| Crystal | Symmetry | Functional | Formation energy per atom [eV atom⁻¹] |
|---|---|---|---|
| TaSi5C6 | P3m1 | DFT (PBEsol) | -0.13 |